Relaxed structures from a DFT study of interstitial H near the interface of orthorhombic HfO2(100) on amorphous Al2O3

They can include metastable forms and reference structures, such as a clean host or a free molecule. Learned potentials proposed many of the starting structures, and made any amorphous part.

A periodic cell (Al54HHf50O181, charge -1), relaxed in HSE06:
286
Lattice="11.2608 0 0 0.0512 11.2991 0 0 0 24.4026" pbc="T T T"
O 7.097 3.956 0.025
O 6.18 1.601 0.079
O 3.612 8.152 0.107
O 7.503 8.666 0.107
O 4.493 10.743 0.083
O 1.38 3.401 0.151
O 4.685 4.483 0.227
O 8.598 6.095 0.159
O 10.056 10.044 0.372
O 8.967 2.188 0.503
O 11.097 6.461 0.521
O 1.823 10.961 0.514
Hf 6.402 11.078 0.938
Hf 1.906 1.662 1.113
Hf 8.835 4.239 1.136
Hf 4.14 6.375 1.052
Hf 11.068 8.325 1.215
Hf 1.076 5.068 1.412
Hf 9.848 0.624 1.545
Hf 5.525 3.038 1.453
Hf 7.536 7.196 1.498
Hf 3.254 9.703 1.453
O 3.771 1.817 1.799
O 8.151 10.909 1.955
O 10.608 4.044 2.071
O 1.548 8.568 2.067
O 5.913 6.165 2.221
O 9.437 7.907 2.404
O 5.098 10.184 2.436
O 0.44 1.155 2.474
O 7.301 3.413 2.537
O 2.81 5.637 2.513
O 6.053 1.215 2.669
O 3.866 7.973 2.709
O 1.637 3.396 2.758
O 8.348 5.653 2.777
O 10.553 10.241 2.837
O 0.41 6.372 3.11
O 7.104 8.52 3.097
O 2.665 10.899 3.113
O 9.385 1.768 3.209
O 4.887 3.936 3.215
Hf 4.344 0.642 3.699
Hf 8.79 9.625 3.686
Hf 11.121 2.89 3.76
Hf 6.586 5.115 3.845
Hf 2.127 7.407 3.772
Hf 7.544 1.84 4.063
Hf 3.074 4.077 4.106
Hf 9.865 6.342 4.069
Hf 5.331 8.618 4.073
Hf 0.822 10.86 4.092
O 3.181 2.019 4.61
O 0.968 8.825 4.646
O 7.718 11.076 4.609
O 9.977 4.316 4.655
O 5.446 6.582 4.694
O 0.163 1.298 5.099
O 2.42 5.824 5.114
O 9.201 8.086 5.066
O 4.691 10.364 5.06
O 6.923 3.537 5.158
O 5.788 1.303 5.327
O 3.561 8.095 5.345
O 1.318 3.548 5.379
O 8.074 5.815 5.355
O 10.348 10.339 5.407
O 8.805 2.033 5.814
O 4.333 4.296 5.833
O 11.085 6.555 5.809
O 6.616 8.832 5.783
O 2.094 11.068 5.81
Hf 1.946 1.795 6.382
Hf 8.72 4.076 6.395
Hf 4.216 6.349 6.389
Hf 10.971 8.607 6.387
Hf 6.493 10.869 6.356
Hf 9.939 0.618 6.713
Hf 5.479 2.864 6.728
Hf 0.971 5.131 6.726
Hf 7.755 7.4 6.701
Hf 3.248 9.665 6.71
O 3.771 1.713 7.273
O 10.544 3.969 7.284
O 6.057 6.267 7.258
O 1.531 8.552 7.285
O 8.284 10.787 7.3
O 0.466 1.125 7.692
O 7.244 3.416 7.725
O 2.745 5.655 7.698
O 9.519 7.926 7.74
O 5.035 10.182 7.684
O 6.136 1.145 7.986
O 1.621 3.383 8.03
O 8.431 5.653 7.959
O 3.892 7.923 7.956
O 10.606 10.172 8.003
O 0.404 6.262 8.446
O 7.189 8.496 8.433
O 9.381 1.76 8.469
O 4.901 3.958 8.474
O 2.692 10.771 8.461
Hf 4.387 0.566 8.996
Hf 11.08 2.853 9.027
Hf 6.618 5.126 8.987
Hf 2.134 7.364 8.997
Hf 8.82 9.701 9.079
Hf 9.862 6.378 9.343
Hf 5.4 8.488 9.343
Hf 0.837 10.768 9.278
Hf 7.583 1.82 9.418
Hf 3.107 3.987 9.374
O 5.352 6.473 9.825
O 3.192 1.937 9.92
O 0.916 8.751 9.884
O 10.047 4.351 9.977
O 7.676 11.118 9.984
O 0.223 1.207 10.242
O 2.439 5.724 10.229
O 7.019 3.583 10.306
O 4.786 10.219 10.275
O 9.271 8.106 10.393
O 8.037 5.873 10.514
O 3.52 8.051 10.633
O 10.273 10.407 10.611
O 5.714 1.367 10.652
O 1.32 3.458 10.701
O 6.729 8.849 11.009
O 8.863 2.033 11.147
O 2.028 10.844 11.146
O 4.347 4.244 11.208
O 11.076 6.596 11.172
Hf 1.872 1.524 11.499
Hf 8.591 4.149 11.623
Hf 4.083 6.297 11.618
Hf 11.034 8.728 11.631
Hf 6.328 10.826 11.692
Hf 0.804 5.032 11.872
Hf 7.842 7.4 11.941
H 4.271 0.01 12.088
Hf 3.45 9.617 12.079
Hf 9.915 0.592 12.176
Hf 5.277 2.724 12.196
O 5.891 6.797 12.341
O 10.404 4.103 12.622
O 3.339 2.085 12.735
O 2.358 5.898 12.72
O 8.361 10.632 12.695
O 1.474 8.511 12.789
O 0.373 1.632 12.89
O 7.057 3.412 12.917
O 8.322 5.684 13.065
O 9.658 8.07 13.093
O 11.055 10.323 13.103
O 6.147 0.972 13.204
O 5.308 9.659 13.27
O 3.806 7.686 13.406
O 9.361 1.968 13.89
Al 10.906 2.966 13.91
O 1.336 3.882 13.893
Al 5.619 7.79 13.879
O 7.413 8.143 13.88
O 2.88 10.391 13.905
Al 2.105 7.157 14.009
O 4.411 3.794 14.138
Al 8.637 9.471 14.052
Al 2.862 2.948 14.179
Al 1.203 9.872 14.159
Al 7.837 2.721 14.32
O 0.316 6.358 14.44
Al 7.662 5.753 14.696
Al 10.142 7.336 14.701
Al 6.387 0.32 14.806
O 5.918 6.065 14.787
Al 4.218 9.88 14.999
Al 4.472 5.167 15.186
O 1.577 8.395 15.283
O 7.762 10.507 15.256
O 8.026 4.136 15.383
Al 0.948 4.954 15.379
O 2.749 5.792 15.357
O 9.998 9.02 15.386
O 6.952 1.808 15.492
O 2.337 2.141 15.549
O 5.233 8.448 15.511
O 10.746 3.862 15.557
O 0.787 10.946 15.61
O 8.921 6.552 15.724
O 5.064 11.264 15.787
Al 1.676 0.908 16.476
O 3.235 9.903 16.522
Al 9.312 4 16.607
Al 10.989 9.928 16.556
O 4.44 4.87 16.939
Al 2.207 8.608 16.93
Al 8.196 10.263 16.941
Al 6.107 8.107 16.991
Al 7.298 1.985 17.174
O 9.043 2.337 17.238
O 1.15 5.211 17.204
O 7.844 8.592 17.316
Al 2.908 5.639 17.433
O 6.638 6.432 17.426
O 9.796 10.87 17.426
Al 4.345 10.961 17.467
Al 8.538 6.852 17.634
O 0.491 1.398 17.721
O 7.297 0.298 17.754
O 2.802 0.653 17.83
O 3.078 7.355 17.76
O 0.72 9.141 17.796
O 6.423 3.197 17.936
Al 5.925 4.84 17.895
O 5.347 9.387 17.914
O 8.948 5.057 17.974
Al 10.088 1.224 18.141
O 10.289 7.127 18.247
Al 0.214 5.828 18.579
O 5.046 0.287 18.991
Al 1.65 1.088 19.142
O 3.087 5.327 19.268
Al 0.045 8.312 19.285
Al 6.873 0.097 19.459
O 1.205 6.974 19.481
Al 4.974 9.202 19.591
O 10.131 2.079 19.734
O 1.656 2.835 19.726
O 5.827 4.939 19.659
O 7.952 6.79 19.718
Al 3.044 7.217 19.726
O 10.8 4.711 19.76
O 3.201 9.177 19.816
Al 8.997 5.126 19.939
O 4.965 7.464 19.851
O 0.535 11.153 19.956
O 8.699 0.149 20.073
O 9.793 8.874 20.124
Al 3.028 3.875 20.217
O 4.421 2.832 20.297
O 8.085 3.683 20.304
Al 6.28 6.452 20.328
Al 4.438 1.083 20.425
O 6.755 1.621 20.36
Al 0.061 3.172 20.381
Al 6.24 3.373 20.428
O 6.385 9.974 20.351
O 2.756 0.556 20.491
Al 8.547 1.952 20.625
Al 10.212 10.559 20.646
Al 2.048 10.215 20.726
O 0.822 8.917 20.959
Al 8.873 7.674 21.129
O 9.286 5.974 21.556
O 3.028 7.153 21.788
O 2.499 4.283 21.913
O 4.985 0.313 21.954
O 7.72 8.698 22.027
O 0.196 2.742 22.091
O 6.396 6.251 22.063
Al 6.305 10.269 22.096
O 6.176 3.528 22.249
O 8.688 2.065 22.394
O 0.47 6.333 22.433
Al 0.28 8.088 22.393
O 2.769 10.073 22.401
O 10.272 10.541 22.397
O 5.278 8.872 22.543
Al 2.129 5.886 22.632
Al 3.579 8.528 22.785
Al 1.769 2.975 22.886
O 9.833 7.968 22.883
Al 3.63 0.15 23.092
Al 6.571 7.766 23.099
Al 7.225 2.501 23.34
Al 10.024 5.99 23.281
O 2.718 1.609 23.381
Al 10.136 2.469 23.408
Al 6.027 4.979 23.383
Al 8.819 9.559 23.387
O 7.405 10.843 23.386
O 10.007 4.219 23.767
O 0.825 8.907 23.818
Al 0.269 10.65 23.793
O 11.115 1.106 24.21
O 5.897 6.672 24.314
O 2.431 5.821 24.355

A periodic cell (Al54HHf50O181, net moment 1 μB), relaxed in HSE06:
286
Lattice="11.2608 0 0 0.0512 11.2991 0 0 0 24.4026" pbc="T T T"
O 7.087 3.951 0.042
O 6.179 1.59 0.09
O 3.607 8.149 0.108
O 7.483 8.673 0.113
O 4.487 10.737 0.089
O 1.378 3.399 0.156
O 4.677 4.475 0.234
O 8.589 6.095 0.159
O 10.044 10.048 0.369
O 8.949 2.183 0.493
O 11.088 6.46 0.526
O 1.812 10.957 0.524
Hf 6.397 11.062 0.934
Hf 1.898 1.658 1.116
Hf 8.828 4.239 1.134
Hf 4.131 6.368 1.05
Hf 11.057 8.328 1.21
Hf 1.067 5.064 1.411
Hf 9.839 0.621 1.543
Hf 5.519 3.028 1.457
Hf 7.524 7.194 1.496
Hf 3.242 9.695 1.454
O 3.762 1.805 1.814
O 8.143 10.903 1.964
O 10.598 4.032 2.075
O 1.537 8.556 2.068
O 5.903 6.159 2.225
O 9.427 7.903 2.405
O 0.43 1.149 2.481
O 2.801 5.629 2.514
O 5.086 10.178 2.45
O 7.294 3.406 2.55
O 6.045 1.206 2.68
O 3.855 7.966 2.713
O 1.629 3.386 2.761
O 8.339 5.648 2.776
O 10.548 10.234 2.834
O 0.401 6.356 3.12
O 7.092 8.511 3.108
O 2.657 10.882 3.128
O 9.374 1.757 3.216
O 4.88 3.926 3.224
Hf 4.336 0.632 3.701
Hf 8.781 9.62 3.681
Hf 11.111 2.882 3.759
Hf 6.578 5.106 3.842
Hf 2.116 7.396 3.768
Hf 7.532 1.83 4.066
Hf 3.064 4.067 4.102
Hf 9.852 6.336 4.065
Hf 5.317 8.612 4.075
Hf 0.812 10.851 4.09
O 3.169 2.005 4.62
O 0.952 8.814 4.646
O 7.702 11.063 4.622
O 9.966 4.308 4.662
O 5.436 6.574 4.698
O 0.155 1.288 5.111
O 2.412 5.813 5.116
O 9.187 8.079 5.069
O 4.68 10.358 5.094
O 6.912 3.531 5.176
O 5.781 1.294 5.34
O 1.306 3.537 5.378
O 8.064 5.807 5.355
O 3.547 8.088 5.351
O 10.333 10.332 5.402
O 8.794 2.023 5.824
O 4.316 4.279 5.843
O 11.072 6.547 5.813
O 6.59 8.822 5.801
O 2.078 11.049 5.83
Hf 1.941 1.782 6.378
Hf 8.708 4.069 6.39
Hf 4.209 6.336 6.384
Hf 10.961 8.597 6.373
Hf 6.484 10.857 6.361
Hf 9.935 0.609 6.706
Hf 5.472 2.857 6.731
Hf 0.96 5.121 6.711
Hf 7.733 7.388 6.697
Hf 3.246 9.653 6.719
O 3.765 1.696 7.283
O 10.532 3.961 7.29
O 6.05 6.23 7.253
O 1.525 8.54 7.284
O 8.28 10.769 7.297
O 0.461 1.112 7.711
O 2.733 5.641 7.699
O 9.5 7.921 7.741
O 7.244 3.401 7.758
O 5.04 10.165 7.758
O 6.127 1.137 7.999
O 1.609 3.37 8.021
O 8.417 5.644 7.96
O 3.889 7.914 7.965
O 10.61 10.155 7.994
O 0.393 6.252 8.445
O 7.162 8.474 8.444
O 9.373 1.747 8.473
O 4.894 3.953 8.48
O 2.693 10.75 8.486
Hf 4.376 0.565 9.008
Hf 11.067 2.845 9.012
Hf 6.602 5.128 8.989
Hf 2.119 7.353 8.979
Hf 8.824 9.67 9.047
Hf 3.09 3.993 9.346
Hf 9.848 6.36 9.331
Hf 0.827 10.761 9.275
Hf 7.573 1.833 9.404
Hf 5.372 8.528 9.371
O 5.347 6.494 9.815
O 3.184 1.944 9.909
O 0.925 8.75 9.894
O 10.024 4.331 9.975
O 7.69 11.111 9.958
O 2.432 5.72 10.224
O 0.19 1.195 10.27
O 6.955 3.569 10.359
O 9.265 8.086 10.39
O 4.742 10.28 10.442
O 8.028 5.851 10.512
O 3.51 8.04 10.628
O 10.27 10.386 10.596
O 5.715 1.329 10.669
O 1.304 3.461 10.686
O 6.74 8.85 10.995
O 8.843 2.022 11.148
O 4.331 4.239 11.202
O 11.065 6.582 11.171
O 2.049 10.864 11.161
Hf 1.861 1.55 11.474
Hf 8.602 4.142 11.624
Hf 4.08 6.275 11.601
Hf 11.018 8.712 11.619
Hf 6.479 10.809 11.667
Hf 0.803 5.032 11.873
Hf 7.844 7.382 11.936
Hf 9.966 0.606 12.144
Hf 5.354 2.761 12.149
Hf 3.388 9.534 12.088
O 5.884 6.79 12.327
H 3.989 0.271 12.425
O 10.41 4.088 12.629
O 3.399 2.015 12.702
O 2.359 5.903 12.709
O 8.385 10.635 12.667
O 1.488 8.508 12.766
O 0.403 1.627 12.893
O 7.103 3.384 12.942
O 8.311 5.681 13.067
O 9.649 8.058 13.091
O 11.051 10.31 13.086
O 6.09 0.931 13.168
O 5.23 9.736 13.182
O 3.803 7.691 13.393
O 7.378 8.2 13.821
O 9.402 1.939 13.888
Al 10.935 2.954 13.919
O 1.365 3.862 13.878
Al 5.612 7.772 13.865
O 2.858 10.388 13.896
Al 2.105 7.14 14.016
Al 8.648 9.474 14.043
O 4.416 3.787 14.104
Al 2.89 2.904 14.154
Al 1.18 9.873 14.167
Al 7.901 2.711 14.339
O 0.317 6.345 14.427
Al 7.665 5.723 14.71
Al 10.144 7.329 14.701
Al 6.372 0.327 14.792
O 5.919 6.059 14.777
Al 4.201 9.896 14.996
Al 4.469 5.151 15.176
O 7.756 10.513 15.229
O 2.753 5.794 15.331
O 1.576 8.391 15.269
O 8.068 4.124 15.391
Al 0.969 4.946 15.374
O 10.002 9.02 15.367
O 6.966 1.804 15.464
O 2.345 2.088 15.508
O 5.242 8.475 15.474
O 10.773 3.846 15.56
O 0.77 10.941 15.606
O 8.903 6.569 15.709
O 5.051 11.276 15.774
Al 1.662 0.898 16.478
O 3.223 9.909 16.511
Al 9.343 3.977 16.63
Al 10.974 9.927 16.56
O 4.43 4.866 16.928
Al 2.202 8.609 16.926
Al 8.178 10.265 16.924
Al 6.096 8.108 16.975
Al 7.298 1.982 17.157
O 9.046 2.318 17.246
O 1.158 5.217 17.196
O 7.83 8.593 17.294
Al 2.912 5.643 17.45
O 6.629 6.43 17.411
O 9.776 10.86 17.419
Al 4.336 10.967 17.466
Al 8.531 6.855 17.636
O 7.27 0.295 17.731
O 0.475 1.387 17.72
O 3.086 7.36 17.747
O 2.794 0.658 17.828
O 0.717 9.144 17.789
O 6.421 3.204 17.887
Al 5.916 4.839 17.891
O 5.334 9.388 17.898
O 8.966 5.061 17.968
Al 10.075 1.198 18.176
O 10.287 7.139 18.234
Al 0.21 5.837 18.57
O 5.037 0.283 18.992
Al 1.642 1.094 19.142
O 3.093 5.334 19.273
Al 0.042 8.318 19.283
Al 6.871 0.105 19.445
O 1.208 6.983 19.466
Al 4.978 9.208 19.583
O 10.141 2.103 19.742
O 1.66 2.844 19.719
O 5.827 4.931 19.655
O 7.949 6.789 19.708
Al 3.045 7.227 19.732
O 10.805 4.728 19.762
O 4.968 7.468 19.845
O 3.203 9.182 19.814
Al 9 5.13 19.941
O 0.527 11.153 19.948
O 8.721 0.17 20.018
O 9.787 8.876 20.123
Al 3.033 3.878 20.22
O 6.763 1.626 20.349
O 4.424 2.832 20.306
O 8.081 3.693 20.301
Al 6.277 6.447 20.326
O 6.396 9.978 20.34
Al 4.43 1.082 20.426
Al 0.071 3.19 20.387
O 2.747 0.56 20.491
Al 6.24 3.375 20.451
Al 8.552 1.967 20.618
Al 10.21 10.561 20.642
Al 2.046 10.217 20.725
O 0.818 8.919 20.955
Al 8.866 7.677 21.128
O 9.279 5.978 21.557
O 3.021 7.156 21.785
O 2.501 4.286 21.914
O 4.982 0.309 21.95
O 7.711 8.695 22.028
O 0.204 2.751 22.095
O 6.386 6.244 22.062
Al 6.302 10.266 22.088
O 6.186 3.516 22.265
O 8.694 2.062 22.388
O 0.464 6.336 22.433
Al 0.273 8.091 22.391
O 2.763 10.076 22.402
O 10.262 10.546 22.393
O 5.271 8.871 22.537
Al 2.123 5.889 22.631
Al 3.572 8.53 22.785
Al 1.776 2.978 22.892
O 9.826 7.971 22.887
Al 3.631 0.149 23.094
Al 6.559 7.762 23.097
Al 10.018 5.992 23.282
O 2.719 1.607 23.39
Al 7.243 2.489 23.362
Al 10.14 2.47 23.402
Al 6.023 4.971 23.389
Al 8.811 9.56 23.386
O 7.4 10.844 23.38
O 10 4.219 23.77
O 0.816 8.911 23.817
Al 0.261 10.653 23.791
O 11.111 1.108 24.214
O 5.891 6.667 24.316
O 2.422 5.82 24.355
